First-principles data

r²SCAN0+SOC run on orthorhombic Bi2OSe2 (Cmc21) finished: theoretical energy band gap = 1.56 eV
OFR2 run on rhombohedral Ta2W3 (R-3m) finished: theoretical energy band gap = 0.00 eV
DFT-LDA run on TiNi5 (Cmmm), -3% uniaxial strain along [001], other dimensions held finished: theoretical energy band gap = 0.00 eV
SCAN0 run on rhombohedral AlBN2 (R3m), at 1.5 GPa finished: theoretical energy band gap = 5.57 eV
HSE06+D3 run on PtN2O2 (R-3m) finished: theoretical energy band gap = 3.36 eV
HSE03 run on trigonal WPt3S8 (P-3m1) finished: theoretical energy band gap = 0.00 eV
SCAN run on C40 vanadium disilicide (P6222) finished: theoretical energy band gap = 0.00 eV [experimental value: band gap = 0 eV (a metal, no gap)]
hybrid DFT (HSE06) run on monoclinic CuGaS2 (copper gallium sulfide) (Cc) finished: theoretical energy band gap = 2.18 eV [experimental value: CuGaS2 (phase not stated): band gap = 2.4 eV (approximate)]
DD-RSH-CAM run on AlTaO4 (P2/c), on the lattice of AlVO4 finished: theoretical energy band gap = 6.65 eV
hybrid DFT (HSE06) run on monoclinic CuBOSe (Cc) finished: theoretical energy band gap = 2.21 eV
DFT (r2SCAN) run on monoclinic YBr3 (yttrium bromide) (C2/m) finished: theoretical energy band gap = 4.10 eV
DFT (PBEsol) run on hexagonal HfZrNbN3 (P63mc) finished: theoretical energy band gap = 0.00 eV